Simulation summary

| Formula | System | Method | Remark | Result |
|---|---|---|---|---|
| amorphous Si₃N₄ surface with 4.3 NH₂ nm⁻² and 4.3 NH nm⁻² | reaction C5H7O2* + H2O → Hacac + OH* at a full inhibitor layer of acetylacetone (enol) (bound by Hacac + NH2* → C5H7O2* + NH3; 3.4 per nm²), lateral cell area: 1.16 nm² | r2SCAN+rVV10 | its edge-sharing tetrahedra may be unusually reactive; one patch of a glass that a learned potential made; the slab has a lower form | newly formed O-Si bond length in the product 1.65 Å |
| dried amorphous SiO2, with strained, exposed Si and 1.4 free OH per nm² | reaction Mo(CO)6 → MoC6O6* (in which the surface's Si-O bond parts), 1.45 nm² cell | r2SCAN+rVV10 | one patch of a glass that a learned potential made; the slab has a lower form | newly formed O-Si bond length in the product 1.67 Å; newly formed C-O bond length in the product 1.34 Å |